{"formula": "Th2PbC", "sg": "R-3m", "case": "element: Pb", "xc": "r²SCAN, harmonic", "root-mean-square displacement of Pb along one axis at 298 K by r2SCAN [Å]": 0.138}